At the HSE06//r²SCAN+rVV10 level, the removal of one surface atom as MgF2(g) on fluorinated MgO(111) surface (13.1 bridging F/nm²) after substitution of 6.6 O/nm² with 2 F per O (surface unit cell of 0.92 nm²) (remark: not checked against measurements; a rebuilt layer, which a real surface needn't reach; an upper bound) shows a removal energy (at the easiest site found, with any ligands taken from the surface) of 4.23 eV.

According to r²SCAN + T-matrix and Boltzmann transport, Pb on a lattice site (Pb_Si) in diamond cubic Si (neutral defects at 1e20 cm⁻³) (remark: this method missed its lab check) has a lattice thermal conductivity at 300 K (with only the defect's mass change) of 57.5 W/(m K) and a lattice thermal conductivity at 300 K (with only the defect's force-constant change) of 134 W/(m K).

According to LAK on r²SCAN geometries, an O atom (bonded to 1 In, 1 Ga and 1 Zn; to 1 In and 2 Ga without the defect; 2.22 Å from the defect) at an O vacancy (charge +2; the missing O was bonded to 3 In and 1 Zn; nearest metals Zn at 1.7 Å, In at 2.2 Å, In at 2.3 Å, Ga at 3.1 Å and Ga at 3.3 Å) in a-InGaZnO₄ (remark: such values missed their lab check; a learned potential made the glass; includes a lasting rearrangement of the glass) has a quadrupole coupling C_Q of ¹⁷O of -4.36 MHz.

At the ωB97M-V/SMD//B3LYP-D4 level, the NH₃-induced splitting of the Si–N bond in a water-solvated silicon nitride cluster (Si(OH)₃-NHSiH₃) (3 added explicit waters, c(etchant) = 1 mol/L, along the associative path) (remark: this method missed its lab check; ωB97M-V's Si-N barriers are far below those from measured etch rates) shows a Gibbs energy barrier at 25 °C (largest rise from the reactants or any minimum reached first) of 80.8 kJ/mol, a log10 of the Eyring rate per bond in s⁻¹ (25 °C, 1 mol/L of etchant) of -1.4 and a log10 of the second-order Eyring rate constant per bond in L mol⁻¹ s⁻¹ (25 °C, dilute limit) of -1.4.

According to optB88-vdW//rev-vdW-DF2, the dissociation of adsorbed CH₃NCH into adsorbed CH₃N and CH on the Si-terminated NbSi₂(101̄2) surface (remark: the same calculation in rev-vdW-DF2 missed its lab check) has an activation barrier from the adsorbed reactant of 0.60 eV.

At the r²SCAN+rVV10 level, aminated monoclinic HfO2(001), with 3.8 bridging NH2 and 3.8 bridging OH per nm², after replacing 2.8 NH2 per nm² by F (1.05 nm² cell) (remark: the starting surface has a lower form) shows a highest occupied level of the slab's upper half (relative to vacuum) of -7.03 eV and a lowest unoccupied level of the slab's upper half (relative to vacuum) of -2.72 eV.

At the RPBE ΔSCF on r²SCAN+rVV10 geometries level, an N atom (bonded to 2 C and Zr) of intact adsorbed Zr(NMe2)4 on adsorbate-free Ru(0001) (adsorbate coverage of 0.99 per nm²) (remark: its lab check passed, but had no case like this; the hole is probably overscreened in this small cell; a charge-transfer final state, so the main line may lie higher) shows a core-level N 1s binding energy (from the Fermi level, calibrated to one measured line) of 397.87 eV.

At the transition-state theory on ωB97M-V//r²SCAN+rVV10 level, the reaction O-[C3H9Si]* + Ta(NMe2)5 → O-Ta(NMe2)4* + [C3H9Si]NMe2 (Ta(NMe2)5 = pentakis(dimethylamido)tantalum) at a full inhibitor layer of (dimethylamino)trimethylsilane (bound by SiMe3(NMe2) + H* → SiC3H9* + C2H7N; 2.8 per nm²), less one molecule per cell, on amorphous SiO₂ with 4.1 OH per 100 Å² of surface (supercell area 1.45 nm², p_gas = 10 Pa) (remark: not checked against measurements; a higher saddle may lie on the way; one patch of a glass that a learned potential made; the slab has a lower form; with estimated vibrations) shows a log10 of the net rate per site in s⁻¹, ignoring competing reactions (150 °C) of -29.3, a log10 of the net rate per site in s⁻¹, ignoring competing reactions (250 °C) of -24.5 and a log10 of the net rate per site in s⁻¹, ignoring competing reactions (350 °C) of -21.3.

At the B2GP-PLYP-D3(BJ)//ωB97X-D3(BJ) level, gaseous Mo(CO)(CNMe) (name: carbonyl(methyl isocyanide)molybdenum) (remark: the singlet is spin-contaminated, so the true gap is probably about twice this; a ground state's spin is unsure) shows an electronic energy of the singlet relative to the triplet of 0.14 eV.

At the PBEsol level, cubic La-Al compound La₃Al [Pm3̄m] (r2SCAN lattice parameters and atomic positions) (remark: the lattice has imaginary phonons at 295 K in one or more functionals) shows a ballistic conductance per area (across the (001) plane) of 0.620 ×10¹⁵ S/m², a ballistic conductance per area (across the (110) plane) of 0.639 ×10¹⁵ S/m² and a ballistic conductance per area (across the (111) plane) of 0.656 ×10¹⁵ S/m².

According to r²SCAN molecular dynamics, one impact of a neutral 56 eV Ar atom on (0001)-oriented graphite (incident along the normal, aimed at a point 0.1 Å from the middle of the widest gap between the top atoms, on a line that passes 1.32 Å from C at the top and 1.36 Å from C at the top, slab at 0 K) (remark: not checked against measurements; a longer run might end differently; the whole top sheet rose, which only so small a cell allows; one trajectory, not a mean) has a number of the slab's bonds left broken of 0.00.

At the RPBE//rev-vdW-DF2 level, the reaction Mo(PhEt)2(g) → Mo(s) + 2 cyclo[C(CHCH2)CHCHCHCHCH](g) + 2 H2(g) (PhEt: ethylbenzene) (remark: this method missed its lab check, putting depositions too far uphill) shows an electronic reaction energy of 0.83 eV, a reaction free energy with each gas at 1 bar (200 °C) of -1.88 eV, a reaction free energy with each gas at 1 bar (300 °C) of -2.35 eV and a reaction free energy with each gas at 1 bar (400 °C) of -2.82 eV.